Task: estimate the r2SCAN+D3(BJ) result for v<sub>Ag</sub> (q = 0) (site 2 of 3) in tetragonal Ag<sub>5</sub>Al (P4/mmm) (Ag-rich case, periodic cell with 24 atoms).
Answer: formation energy 0.95 eV

Task: estimate the r2SCAN result for a neutral Pd vacancy (next to 6 Au, 2 In and 4 Pd) in Pd6Au5In (Immm) (36-atom cell, from the pure elements).
Answer: formation energy 0.91 eV